Calculated properties

With r2SCAN meta-GGA, we obtain for Pt3SnBi2 (No. 63) a resistivity–mean free path product along the worst axis of 16.1 ×10⁻¹⁶ Ω m².

With r2SCAN meta-GGA, we obtain for Mn2VAl (No. 123) a resistivity–mean free path product along the worst axis of 21.0 ×10⁻¹⁶ Ω m² and a spin polarization of the current of 97 %.

With r2SCAN meta-GGA, we obtain for Sr8InGa2 (No. 44) a resistivity–mean free path product along the worst axis of 130 ×10⁻¹⁶ Ω m² and a spin polarization of the current of 98 %.

With r2SCAN meta-GGA, we obtain for Rh5Zn6Ga (No. 71) a resistivity–mean free path product along the worst axis of 25.6 ×10⁻¹⁶ Ω m².